Calculated properties

- orthorhombic TiRu3Al5 [#44]: SevenNet-l3i5 (machine-learned potential) formation energy -0.46 eV per atom
- Re2Se3Te [P3m1]: r2SCAN+rVV10 formation energy -0.04 eV per atom
- monoclinic Pd8Si2Bi [#12]: DFT (PBEsol) formation energy -0.54 eV per atom
- hexagonal YMn3Ni2 [#191]: PET-OMat-S (machine-learned potential) (remark: not the ground state) formation energy -0.11 eV per atom
- trigonal HfMn3Mg8 [#156]: DFT (PBEsol) formation energy 0.51 eV per atom
- monoclinic CsTaI6 [#12]: PET-OMat-S (machine-learned potential) formation energy -0.89 eV per atom
- orthorhombic ordered Zn0.5Cd0.5S0.5Se0.25Te0.25 [#40]: PET-OMat-S (machine-learned potential) formation energy -0.60 eV per atom
- cubic ordered Hf0.5Zr0.5Co2 [#216]: optB86b-vdW (remark: doubtful: it includes the strain energy of another functional's geometry) formation energy -0.39 eV per atom
- trigonal In2SiSTe2 [#156]: HSE06 hybrid DFT formation energy -0.13 eV per atom
- rhombohedral Pt4Ag3 [#146]: PET-OMAD-S (machine-learned potential) formation energy 0.05 eV per atom
- monoclinic ordered Mg0.25Zn0.75Se0.25S0.25Te0.5 [#8]: DFT (PBEsol) formation energy -0.68 eV per atom
- Cd8SeTe7 [R3m]: MACE-MPA-0 (machine-learned potential) formation energy -0.50 eV per atom
- cubic Co8Mn3FeGa4 [#221]: DFT (PBEsol) formation energy -0.24 eV per atom
- cubic Cu7Ru [#225]: DFT (PBEsol) formation energy 0.15 eV per atom
- monoclinic ordered Cd0.6Mg0.4S0.2Te0.8 [#8]: HSE06 hybrid DFT formation energy -0.81 eV per atom
- MnPt2Co3 [C2/m]: r2SCAN meta-GGA formation energy -0.18 eV per atom
- monoclinic C2H6N4O2 [#14]: r2SCAN+D3(BJ) formation energy -0.36 eV per atom
- orthorhombic Co2PtCu2Al3 [#25]: DFT (PBEsol) formation energy -0.41 eV per atom
- orthorhombic TiNiSi4 [#22]: MACE-MPA-0 (machine-learned potential) formation energy -0.29 eV per atom
- tetragonal Ta8Pb [#139]: HSE06 hybrid DFT formation energy 0.05 eV per atom
- hexagonal W2AlC [#194]: HSE06 hybrid DFT formation energy 0.03 eV per atom
- trigonal In2CuAu3Sn3 [#156]: DFT-LDA (remark: doubtful: it includes the strain energy of another functional's geometry) formation energy -0.16 eV per atom
- tetragonal Ni2AuSn [#123]: DFT (PBEsol) formation energy -0.15 eV per atom
- tetragonal Rb2ZnGeSe4 [#125]: BEEF-vdW formation energy -0.83 eV per atom